DFT-LDA run on Mo6C2AsP (Amm2) (remark: doubtful: it includes the strain energy of another functional's geometry) finished: energy of mixing ΔE_mix (reference states: Mo3CAs and Mo3CP, both in space group Cmcm) = 6.602 meV per atom